| compound | symmetry | case | functional | result |
|---|---|---|---|---|
| Ti₂Pt₉Zn | P4/mmm, tetragonal | neutral vacancy on the Pt sublattice (site 1 of 4), 24-atom cell | r2SCAN | average nearest-neighbor outward relaxation at the defect site -0.019 angstrom; maximum atomic displacement in the host lattice 0.034 angstrom |
| NaCl | Immm, orthorhombic | Cl-site Se, under +0.75% of biaxial strain in the (110) plane, 1 in 16 | PBEsol | substitution energy E_sub 3.56 eV |